Simulation summary

## a-HfO2 with an OH site density of 6.7 sites/nm², tris(methylcyclopentadienyl)yttrium adsorbed on a full inhibitor layer of (dimethylamino)trimethylsilane (bound by SiMe3(NMe2) + H* → SiC3H9* + C2H7N; 2.5 per nm²), less one molecule per cell,, surface cell area 1.19 nm²
transition-state theory on r2SCAN+rVV10 results
remark: not checked against measurements; one patch of a glass that a learned potential made; with estimated vibrations
k_B T² d ln k_des/dT for molecular desorption at 250 °C: 0.98 eV
lg(A/s⁻¹) for desorption of the undissociated molecule, T = 250 °C: 18.2
150 °C rate constant for desorption as the intact molecule, as log10(k/s⁻¹): 6.5
250 °C rate constant for desorption as the intact molecule, as log10(k/s⁻¹): 8.8
350 °C rate constant for desorption as the intact molecule, as log10(k/s⁻¹): 10.3